Computed values

bare RuAl(110), surface Ru atom (bonded to 6 Al and 4 Ru, and to Br of the adsorbate; 0.1 Å above the adsorbate-free surface's top heavy atom; one of 2 alike) beside adsorbed atomic Br, coverage 1.00 per nm² / PBEsol ΔSCF on r2SCAN+rVV10 geometries (remark: its lab check passed, but had no case like this) / XPS chemical shift of Ru 3d5/2 from the substrate component: 0.07 eV